First-principles data

Within r2SCAN+DMFT at 600 K with a fixed double counting, ErNiSb₂ [P4/nmm, tetragonal] is found to have a sensitivity of the electrical resistivity to a factor-of-ten decrease in the assumed scattering rate of 87 %. Ag₂BeGeSe₄ [I4̄, tetragonal] was studied in derived from AMSET without the carriers' screening of phonons (r2SCAN's bands fitted to HSE06's, with spin-orbit coupling), and from the phonons' Boltzmann equation (r2SCAN), where its peak n-type ZT at 600 K with the lattice thermal conductivity scaled from 300 K equals 0.58.